Compound & Space group & Case & Theory & Remark & Result \\
\hline
Fe3Pt2Pd & P4/mmm & - & PBEsol+DMFT & - & largest persistent d-electron local moment in the paramagnet 2.655 μ_B; largest instantaneous d-shell magnetic moment 2.853 μ_B \\
trigonal BrCs$_3$H$_2$ & P-3m1, No. 164 & Rb-on-Cs substitution (next to 6 H), substituted fraction x = 1/12 & r2SCAN0 & - & calculated width of the largest electronic gap close to E$_F$ 4.536 eV; calculated energy gap between occupied and unoccupied states 4.536 eV \\
TbIr₂B₂(100) slab & Fddd, No. 70 & 8.7 Å thick & DFT (PBEsol) & - & nearest-neighbor distance averaged over all atoms 2.193 angstrom; z$_{max}$ − z$_{min}$ of the slab's atomic positions 7.064 angstrom; min. internuclear distance 1.980 angstrom \\
monoclinic As$_2$In$_7$Sb$_5$ & C2/m, No. 12 & neutral missing In atom (site 1 of 4), 42-atom cell, chemical potentials of the pure elements & optPBE-vdW & doubtful: it includes the strain energy of another functional's geometry & formation energy E$_f$ 0.59 eV \\
SrCa7 & Fm-3m & Ba substituting for Sr, 1 in 4 & r2SCAN meta-GGA & - & substitution energy E$_{sub}$ 0.17 eV \\
tetragonal GePt$_4$Si$_3$Y$_2$ & P-4m2, No. 115 & neutral missing Si atom (4-fold site), 30-atom cell, chemical potentials of the pure elements & DFT (PBEsol) & - & formation energy E$_f$ 1.43 eV \\
monoclinic HfTi$_3$O$_8$ (hafnium titanium oxide) & Cm, No. 8 & Sb-on-Ti substitution (site 2 of 3), substituted fraction x = 1/9 & r2SCAN meta-GGA & - & total magnetic moment per cell 0.926 μ_B; maximum local spin moment 0.107 μ_B \\
monoclinic Sn$_4$BiAs$_2$ (tin bismuth arsenide) & C2/m, No. 12 & - & HSE06 hybrid DFT & - & density of electronic states g(E) within roughly 0.4 eV on either side of the Fermi level 0.324 states/eV per atom \\
monoclinic BaSr$_2$Mg$_3$O$_6$ (barium strontium magnesium oxide) & C2, No. 5 & - & HSEsol & - & calculated E$_{gap}$ 4.60 eV \\
Ag₂CuSnSe₄ & I4̄, No. 82 & neutral Sn vacancy (V_Sn), 32 atoms per supercell & HSE06 hybrid DFT & - & density of electronic states g(E) within roughly 0.4 eV on either side of the Fermi level 0.562 states/eV per atom \\
Co2Ni3Cu & P-3m1 & - & DFT (PBEsol) & - & volume 10.5 Å^3/atom \\
orthorhombic SiSn & Fmmm, No. 69 & neutral Sn-on-Si antisite defect, 48-atom cell, Si-rich growth conditions & DFT-LDA & doubtful: it includes the strain energy of another functional's geometry & formation energy E$_f$ -0.70 eV \\